1. MoO2(acac)2 adsorbed on Mo(110) precovered with 4.6 NH per nm², 1.75 nm² cell, acac: acetylacetonate: r2SCAN+rVV10//rev-vdW-DF2 (remark: the same calculation in rev-vdW-DF2 missed its lab check on clean surfaces) adsorbate binding energy (negative = attractive) -6.15 eV
2. bare (111)-oriented rhodium surface, surface Rh atom (bonded to H and 9 Rh; level with the adsorbate-free surface's top heavy atom; one of 3 alike) beside reacted HI (split into I (on Rh) and H (on Rh)), adsorbate coverage of 1.01 per nm²: r2SCAN on r2SCAN+rVV10 geometries (remark: other products may be lower) ground-state partial charge on Rh from Bader analysis 0.00 e, q_Bader(Rh) with the core hole (hole charge included) -0.12 e, highest minus lowest initial-state Rh 3d5/2 core-level shift (CLS) among like atoms 0.07 eV
3. indium zinc oxide (amorphous, 2 In per 1 Zn), Zn atom (neighbours O at 1.95, 1.97, 2.01 and 2.14 Å; nearest metal In at 3.12 Å), pristine, quenched model 7: HSE06 ΔSCF on r2SCAN geometries (remark: not checked against measurements; a learned potential made the glass) Zn 2p core-level shift (CLS) from the mean Zn binding energy in the pristine film 0.12 eV
4. α-cristobalite SiO2(101) surface with 4.9 single silanol groups per nm², band of the Ru-O stretch of O bonded to C and Ru (mixed with the skeletal bend at Ru bonded to four O; one mode per cell) at the reacting site after the step O-Ru(C5H5)* + HCOOH → O-Ru(O2CH)* + CpH (earlier: RuCp2 binds at O-H and loses Cp as CpH), 1.6 nm² supercell: DFT-PBEsol (remark: such values missed their lab check in r2SCAN+rVV10; the product may have lower forms; less sure, as it couples to atoms that were held) harmonic vibrational wavenumber ν̃ 409 cm-1
5. non-crystalline In–Ga–Zn oxide with [In]:[Ga]:[Zn] = 3:2:1, O atom (bonded to 1 In and 2 Ga; 3.07 Å from the defect) at an O vacancy holding two H (charge +2; as one H on metal and a hydroxyl; the missing O was bonded to 2 In, 1 Ga and 1 Zn; nearest metals Zn at 1.8 Å, Ga at 1.9 Å, In at 2.8 Å, In at 2.8 Å and In at 3.2 Å): LAK on r2SCAN geometries (remark: such values missed their lab check; a learned potential made the glass) C_Q (e²qQ/h) of ¹⁷O 5.90 MHz
6. non-crystalline In–Ga–Zn oxide with [In]:[Ga]:[Zn] = 2:3:1, In atom (neighbours O at 2.12, 2.15, 2.15 and 2.30 Å; H at 1.82 Å; nearest metal Zn at 3.04 Å; 1.82 Å from the defect) at interstitial H (charge -1; as H on metal; nearest metals In at 1.8 Å, Ga at 1.9 Å, In at 2.5 Å, Zn at 2.6 Å and In at 3.2 Å): r2SCAN ΔSCF (remark: not checked against measurements; a learned potential made the glass; usually not the lowest form at this charge; without the cell's charged background, about 0.2 eV higher per unit of positive charge) In 3d core-level shift (CLS) from the mean In binding energy in the pristine film 0.59 eV
7. non-crystalline In–Ga–Zn oxide with [In]:[Ga]:[Zn] = 4:1:1, O atom (bonded to 3 In; 3.78 Å from the defect) at interstitial H (charge -1; as H on metal; nearest metals Ga at 1.6 Å, In at 2.8 Å, In at 3.1 Å, In at 3.3 Å and Ga at 3.3 Å): LAK on r2SCAN geometries (remark: such values missed their lab check; a learned potential made the glass; usually not the lowest form at this charge) C_Q (e²qQ/h) of ¹⁷O -2.04 MHz
8. bare β-Mo2N-type tetragonal W2N(001), ordered monolayer of the amine C18H39N (R-NH2 → RNH2*, R = octadecyl): optB88-vdW on rev-vdW-DF2 geometries (remark: not checked against measurements; the uncoated surface has a lower, rebuilt form; a small difference, which magnifies errors) differential reaction energy per molecule from 3.64 to 5.46 molecules/nm² (negative = favorable) -3.0 eV
9. bare (0001) surface of β-Si3N4, band of the antisymmetric N-C stretch of CH3 bonded to N (mixed with the rock of CH3 bonded to N; one mode per cell) at the reacting site after the step SiMe3(NMe2) → SiMe3* + NMe2*, 1.5 nm² supercell: rev-vdW-DF2 (remark: such values missed their lab check in r2SCAN+rVV10; the product may have lower forms) harmonic vibrational wavenumber ν̃ 1163 cm-1
10. OCFO(a) → CO2(a) + F(a) on the Ir(100) facet: rev-vdW-DF2 (remark: not checked against measurements) reaction energy E_rxn, non-interacting separate adsorbates 0.17 eV
11. non-crystalline In–Ga–Zn oxide with [In]:[Ga]:[Zn] = 1:3:2, O atom (bonded to 1 Ga and 2 Zn; 3.75 Å from the defect) at an O vacancy (charge 0; the missing O was bonded to 2 Ga and 1 Zn; nearest metals Ga at 1.7 Å, Ga at 1.7 Å, Zn at 2.8 Å, Ga at 3.2 Å and Ga at 3.3 Å): LAK on r2SCAN geometries (remark: such values missed their lab check; a learned potential made the glass) C_Q (e²qQ/h) of ¹⁷O 4.60 MHz
12. NH-terminated TiN(111) (1 ML of NH on the sites of the next N layer), Cl atom (bonded to Al; accepting 2 H bonds from N; one of 3 alike) of intact adsorbed AlCl3, adsorbate coverage of 1.08 per nm²: r2SCAN on r2SCAN+rVV10 geometries (remark: an idealized termination; a bond of the surface opens) ground-state partial charge on Cl from Bader analysis -0.80 e, q_Bader(Cl) with the core hole (hole charge included) -0.02 e, Bader electrons gained by the adsorbate upon core-hole creation (overestimates the charge transfer) 0.26, highest minus lowest initial-state Cl 2p3/2 core-level shift (CLS) among like atoms 0.06 eV